First-principles data

[PBEsol] HfZrGe₂O₈ (No. 21) (remark: doubtful): hole effective mass (harmonic mean over directions) = 4.569 m_0
[PBEsol] MoSSe, nanosheet, uniaxial ΔL/L0 = +1% along the in-plane direction orthogonal to a shortest lattice vector: mean nearest-neighbor separation = 2.435 angstrom, thickness d from the bottommost to the topmost atom = 3.215 angstrom, shortest bond length from S to its first coordination sphere = 2.397 angstrom, distance from S to its farthest first-shell neighbor = 2.405 angstrom, in-plane transverse strain = -0.213 %
[PBE] Pb₂HfNbO₆ (No. 123): calculated density = 9.284 g cm⁻³, mean nearest-neighbor separation = 2.214 angstrom, a = 5.825 angstrom, lattice constant c = 4.121 angstrom, mean bond length between the Nb site and its 6 nearest neighbours = 2.038 angstrom
[PBEsol] TiNbO₄ (No. 119), at 7.5 gigapascals: change in cell volume = -7.305 %